When a substitutional N impurity at the O site in anatase TiO2 (I41/amd) (net spin 1 μB at charge +6 and 0 μB at charge +5, in a metastable form at charge +5) is calculated with HSE06 + one-dimensional multiphonon theory (remark: it has rearranged away from the named sites; one charge is never the lowest (negative U); an unsure charge correction; the host also self-traps holes; such values missed their lab check badly, and real capture can be far faster), the σp (direct multiphonon, 300 K, q = +5) is 1.2e-18 cm², the σp (direct multiphonon, 150 K, q = +5) is 1e-19 cm², the σp (direct multiphonon, 450 K, q = +5) is 3.5e-18 cm², the direct multiphonon rate coefficient for hole capture at T = 300 K into the defect with initial charge q = +5 is 1.2e-11 cm³/s and the activation energy of the hole capture cross section near 300 K for charge state +5 is 0.08 eV.

We ran HISS + one-dimensional multiphonon theory with HSE06 coupling on Au on Si's site next to interstitial Cr in diamond cubic Si (Fd-3m) (net spin 3 μB at charge 0 and 4 μB at charge -1) (remark: from an extrapolated curve; such values missed their lab check badly, and real capture can be far faster) and found that its direct multiphonon-emission cross section for conduction-band electron capture at 300 K, q = 0 is 1.8e-15 cm².

When the H interstitial next to a substitutional Ta impurity at the Hf site in ordered Hf0.5Zr0.5O2 (Pc) (net spin 0 μB at charge 0 and 1 μB at charge -1, in a metastable form at charge -1) is calculated with HISS + one-dimensional multiphonon theory with HSE06 coupling (remark: from an extrapolated curve; such values missed their lab check badly, and real capture can be far faster), the direct multiphonon-emission cross section for conduction-band electron capture at 300 K, q = 0 is 3.1e-15 cm².

When a substitutional O impurity at the Sb site in GaSb (net spin 0 μB at charge +1 and 1 μB at charge 0) is calculated with DD-r²SCAN + one-dimensional multiphonon theory with HSE06 coupling (remark: one charge is never the lowest (negative U); such values missed their lab check badly, and real capture can be far faster), the direct multiphonon-emission cross section for conduction-band electron capture at 300 K, q = +1 is 7.3e-14 cm².

When interstitial O in bixbyite Y2O3 (net spin 1 μB at charge +1 and 0 μB at charge 0) is calculated with HSE06 + one-dimensional multiphonon theory (remark: the host also self-traps holes; from an extrapolated curve; such values missed their lab check badly, and real capture can be far faster), the σp (direct multiphonon, 300 K, q = 0) is 1.3e-15 cm², the σp (direct multiphonon, 150 K, q = 0) is 8.6e-16 cm², the σp (direct multiphonon, 450 K, q = 0) is 1.6e-15 cm², the direct multiphonon rate coefficient for hole capture at T = 300 K into the defect with initial charge q = 0 is 9.1e-09 cm³/s and the activation energy of the hole capture cross section near 300 K for charge state 0 is 0.02 eV.

When a vacancy on the O sublattice next to a substitutional Ag impurity at the Zn site in ZnO (net spin 1 μB at charge +2 and 0 μB at charge +1) is calculated with r²SCAN + one-dimensional multiphonon theory with HSE06 coupling (remark: one vibration describes it poorly; one charge would lose its carrier to a band; other routes probably dominate; such values missed their lab check badly, and real capture can be far faster), the direct multiphonon-emission cross section for conduction-band electron capture at 300 K, q = +2 is 7.4e-19 cm².

When a substitutional Co impurity at the Si site in zinc-blende SiC (net spin 1 μB at charge 0 and 2 μB at charge -1, in a metastable form at charge -1) is calculated with DD-r²SCAN + one-dimensional multiphonon theory with HSE06 coupling (remark: from an extrapolated curve; other routes probably dominate; such values missed their lab check badly, and real capture can be far faster), the σp (direct multiphonon, 300 K, q = -1) is 2.1e-20 cm².

When the H interstitial next to a substitutional Li impurity at the Ga site in beta-Ga2O3 (C2/m) (on the Ga site with 4 O neighbours at a mean 1.84 Å, net spin 2 μB at charge +1 and 1 μB at charge 0) is calculated with DD-r²SCAN + one-dimensional multiphonon theory with HSE06 coupling (remark: the host also self-traps holes; from an extrapolated curve; such values missed their lab check badly, and real capture can be far faster), the σp (direct multiphonon, 300 K, q = 0) is 7.5e-16 cm².

We ran r²SCAN + one-dimensional multiphonon theory with HSE06 coupling on an oxygen–hafnium divacancy in monoclinic HfO2 (P21/c) (on the O site with 3 Hf neighbours at a mean 2.08 Å, net spin 2 μB at charge +2 and 1 μB at charge +1) (remark: one charge would lose its carrier to a band; the host also self-traps holes; from an extrapolated curve; such values missed their lab check badly, and real capture can be far faster) and found that its σp (direct multiphonon, 300 K, q = +1) is 7.3e-22 cm².

When a substitutional W impurity at the Al site in corundum (Al2O3) (net spin 2 μB at charge -1 and 1 μB at charge -2) is calculated with HISS + one-dimensional multiphonon theory with HSE06 coupling (remark: one charge is never the lowest (negative U); a lower state was found; such values missed their lab check badly, and real capture can be far faster), the direct multiphonon-emission cross section for conduction-band electron capture at 300 K, q = -1 is 6.3e-20 cm².

We ran HSE06 + one-dimensional multiphonon theory on N on O's site next to a vacancy of In in bixbyite In2O3 (Ia-3) (on the In site with 6 O neighbours at a mean 2.19 Å, net spin 1 μB at charge +3 and 0 μB at charge +2) (remark: it has rearranged away from the named sites; one charge is never the lowest (negative U); the same atoms are lower as another defect; other routes probably dominate; such values missed their lab check badly, and real capture can be far faster) and found that its direct multiphonon-emission cross section for conduction-band electron capture at 300 K, q = +3 is 9.2e-18 cm², its direct multiphonon-emission cross section for conduction-band electron capture at 150 K, q = +3 is 7.4e-19 cm², its direct multiphonon-emission cross section for conduction-band electron capture at 450 K, q = +3 is 6.3e-17 cm², its electron capture coefficient Cn at 300 K by direct multiphonon capture, initial charge state +3 is 2.3e-10 cm³/s and its activation energy of the electron capture cross-section near 300 K, charge state +3 is 0.12 eV.

When Os on In's site in zinc-blende InP (F-43m) (net spin 0 μB at charge +1 and 1 μB at charge 0) is calculated with r²SCAN + one-dimensional multiphonon theory with HSE06 coupling (remark: from an extrapolated curve; other routes probably dominate; such values missed their lab check badly, and real capture can be far faster), the direct multiphonon-emission cross section for conduction-band electron capture at 300 K, q = +1 is 4.5e-16 cm².

We ran HISS + one-dimensional multiphonon theory with HSE06 coupling on a vacancy on the Ga sublattice next to a substitutional Ca impurity at the Ga site in GaN (net spin 2 μB at charge +2 and 1 μB at charge +1) (remark: the same atoms are lower as another defect; such values missed their lab check badly, and real capture can be far faster) and found that its σp (direct multiphonon, 300 K, q = +1) is 4.7e-17 cm².

We ran DD-r²SCAN + one-dimensional multiphonon theory with HSE06 coupling on Co on Sn's site in rutile SnO2 (P42/mnm) (net spin 2 μB at charge +1 and 1 μB at charge 0) (remark: the spin is unsure; other routes probably dominate; such values missed their lab check badly, and real capture can be far faster) and found that its σp (direct multiphonon, 300 K, q = 0) is 4.9e-18 cm².

We ran r²SCAN + one-dimensional multiphonon theory with HSE06 coupling on a substitutional Ta impurity at the Ga site in GaP (net spin 0 μB at charge +2 and 1 μB at charge +1) (remark: other routes probably dominate; such values missed their lab check badly, and real capture can be far faster) and found that its σp (direct multiphonon, 300 K, q = +1) is 2.2e-19 cm².

When a vacancy on the Zn sublattice next to a substitutional N impurity at the O site in InGaZnO4 (P2/m) (with its cations ordered, on the O site with 2 Ga + 2 Zn neighbours at a mean 1.99 Å, net spin 1 μB at charge +2 and 2 μB at charge +1, in a metastable form at charge +2) is calculated with HISS + one-dimensional multiphonon theory with HSE06 coupling (remark: the same atoms are lower as another defect; from an extrapolated curve; other routes probably dominate; such values missed their lab check badly, and real capture can be far faster), the direct multiphonon-emission cross section for conduction-band electron capture at 300 K, q = +2 is 8e-16 cm².

When a substitutional Sb impurity at the Si site in Si2N2O (Cmc21) (net spin 1 μB at charge 0 and 0 μB at charge -1) is calculated with r²SCAN + one-dimensional multiphonon theory with HSE06 coupling (remark: other routes probably dominate; such values missed their lab check badly, and real capture can be far faster), the σp (direct multiphonon, 300 K, q = -1) is 5.8e-17 cm².

We ran HISS + one-dimensional multiphonon theory with HSE06 coupling on a vacancy on the O sublattice in α-SnO (P4/nmm) (net spin 1 μB at charge +1 and 0 μB at charge 0) (remark: one charge is never the lowest (negative U); such values missed their lab check badly, and real capture can be far faster) and found that its σp (direct multiphonon, 300 K, q = 0) is 2.9e-16 cm².

We ran HSE06 + one-dimensional multiphonon theory on a substitutional Zn impurity at the Si site in zinc-blende Si0.5Ge0.5 (an ordered alloy, net spin 1 μB at charge -1 and 0 μB at charge -2) (remark: from an extrapolated curve; other routes probably dominate; such values missed their lab check badly, and real capture can be far faster) and found that its σp (direct multiphonon, 300 K, q = -2) is 5.9e-19 cm², its σp (direct multiphonon, 150 K, q = -2) is 3e-20 cm², its σp (direct multiphonon, 450 K, q = -2) is 5.3e-18 cm², its direct multiphonon rate coefficient for hole capture at T = 300 K into the defect with initial charge q = -2 is 1e-11 cm³/s and its activation energy of the hole capture cross section near 300 K for charge state -2 is 0.13 eV.

When a vacancy on the O sublattice in alpha-BeO (net spin 0 μB at charge 0 and 1 μB at charge -1) is calculated with HISS + one-dimensional multiphonon theory with HSE06 coupling (remark: one charge is never the lowest (negative U); the carrier changes its orbital on the way; from an extrapolated curve; such values missed their lab check badly, and real capture can be far faster), the direct multiphonon-emission cross section for conduction-band electron capture at 300 K, q = 0 is 1e-16 cm².

We ran HISS + one-dimensional multiphonon theory with HSE06 coupling on Ge on B's site in cubic BAs (F-43m) (net spin 0 μB at charge +1 and 1 μB at charge 0) (remark: other routes probably dominate; such values missed their lab check badly, and real capture can be far faster) and found that its direct multiphonon-emission cross section for conduction-band electron capture at 300 K, q = +1 is 1.3e-14 cm².

When a substitutional Cu impurity at the Ge site in rutile GeO2 (net spin 3 μB at charge 0 and 2 μB at charge -1) is calculated with DD-r²SCAN + one-dimensional multiphonon theory with HSE06 coupling (remark: from an extrapolated curve; near or past the s-wave limit, so it only shows fast capture; such values missed their lab check badly, and real capture can be far faster), the σp (direct multiphonon, 300 K, q = -1) is 1.8e-12 cm².

When a vacancy on the Zn sublattice in ZnSe (net spin 0 μB at charge 0 and 1 μB at charge -1, in a metastable form at charge -1) is calculated with r²SCAN + one-dimensional multiphonon theory with HSE06 coupling (remark: the spin is unsure; one vibration describes it poorly; one charge would lose its carrier to a band; from an extrapolated curve; other routes probably dominate; such values missed their lab check badly, and real capture can be far faster), the σp (direct multiphonon, 300 K, q = -1) is 1.5e-23 cm².

When a substitutional O impurity at the As site in GaAs (net spin 0 μB at charge +1 and 1 μB at charge 0) is calculated with HISS + one-dimensional multiphonon theory with HSE06 coupling (remark: one charge is never the lowest (negative U); near or past the s-wave limit, so it only shows fast capture; such values missed their lab check badly, and real capture can be far faster), the direct multiphonon-emission cross section for conduction-band electron capture at 300 K, q = +1 is 3.7e-13 cm².